Computed values

## reaction C6H6* → cyclo[CCHCHCHCHCH]* + H* on Al-terminated Al3Ti(110)
RPBE//rev-vdW-DF2 results
TS energy vs. gas-phase reactant: 1.97 eV

## reaction MoH2Cp2* → MoH2(cyclo[CCHCHCHCH])(Cp)* + H* on Mo(110) precovered with 11.4 H per nm², in-plane cell area 1.75 nm²
r2SCAN+rVV10//rev-vdW-DF2 results
remark: the same calculation in rev-vdW-DF2 missed its lab check on clean surfaces' barriers; the barrier may be far too high, as the path may not begin at the reactant's lowest pose
TS energy vs. gas-phase reactant: -2.75 eV

## reaction Ru(cymene)(tmm)* → Ru(cyclo[C(CH(CH3)2)CHCHC(CH2)CHCH])(tmm)* + H* on Ru(0001) precovered with 10.1 H per nm², 1.59 nm² cell, cymene: p-cymene, tmm: trimethylenemethane
rev-vdW-DF2 results
remark: this method missed its lab check on clean surfaces' barriers; the search may have missed a lower arrangement of the layer; any barrier to entering the layer is left out
TS energy vs. gas-phase reactant: -1.05 eV

## CH<sub>3</sub>CH<sub>2</sub>OH* → CH<sub>3</sub>CH<sub>2</sub>O* + H* on Ir(111) already carrying 11.6 × 10¹⁴ F adatoms/cm², in-plane cell area 1.03 nm²
optB88-vdW//rev-vdW-DF2 results
remark: the same calculation in rev-vdW-DF2 missed its lab check on clean surfaces' barriers; any barrier to entering the layer is left out
TS energy vs. gas-phase reactant: -0.61 eV

## Al(CH<sub>2</sub>CHCH<sub>2</sub>)I<sub>2</sub>* → Al(CH<sub>2</sub>CHCH<sub>2</sub>)I* + I* on Al/Ni-terminated NiAl(110)
r2SCAN+rVV10//rev-vdW-DF2 results
remark: the same calculation in rev-vdW-DF2 missed its lab check
TS energy vs. gas-phase reactant: -2.38 eV

## the reaction Al(acac)(CH3)2* → Al(acac)(CH3)* + CH3* on Rh(211), acac: acetylacetonate
RPBE//rev-vdW-DF2 results
remark: an earlier saddle may be higher
TS energy vs. gas-phase reactant: 0.24 eV

## reaction C6H6* → cyclo[CCHCHCHCHCH]* + H* on Si-terminated C49-TiSi2(021) (axes a < c < b)
RPBE//rev-vdW-DF2 results
TS energy vs. gas-phase reactant: 1.65 eV

## the reaction Al(CH3)3* → Al(CH3)2* + CH3* on Al/Sc-terminated Al3Sc(111) precovered with 10.3 Sc per nm², 1.16 nm² cell
r2SCAN+rVV10//rev-vdW-DF2 results
remark: the same calculation in rev-vdW-DF2 missed its lab check on clean surfaces' barriers; the barrier may be too high, as the path starts above the reactants' lowest state
TS energy vs. gas-phase reactant: -2.25 eV
ΔΔE_TS (covered − clean, each vs. gas phase): -1.26 eV

## SiCl<sub>3</sub>CH<sub>3</sub>(a) → CH<sub>3</sub>(a) + SiCl<sub>3</sub>(a), NiSi(111), Ni/Si termination
RPBE//rev-vdW-DF2 results
remark: only an estimate, as no saddle converged
TS energy vs. gas-phase reactant: 1.74 eV

## reaction SiF2I2(a) → SiFI2(a) + F(a) on PtSi(011), Si termination, b < a < c axis convention
RPBE//rev-vdW-DF2 results
remark: a lower path, on which other bonds change too, may exist; further bonds break past the saddle
TS energy vs. gas-phase reactant: 1.08 eV

## the reaction CH3CHO* → CH3CO* + H* on Cu(111)
RPBE//rev-vdW-DF2 results
TS energy vs. gas-phase reactant: 1.26 eV

## the reaction cyclo[CH2CH2CH2CH2CH2CH2]* → cyclo[CH2CH2CH2CH2CH2CH]* + H* on Al-terminated RuAl(100)
RPBE//rev-vdW-DF2 results
TS energy vs. gas-phase reactant: 1.82 eV

## reaction O2* → 2 O* on Ru/Si-terminated CsCl-type RuSi(110) precovered with 13.4 O per nm², in-plane cell area 0.97 nm²
rev-vdW-DF2 results
remark: this method missed its lab check on clean surfaces' barriers; the layer has a lower arrangement that the search missed; the surface itself rearranges; the layer rearranges into a higher form than its reference, and a lower one may exist; may include a further rebuilding of the surface; the path may rise further; any barrier to entering the layer is left out; only an estimate, as no saddle converged
TS energy vs. gas-phase reactant: -2.15 eV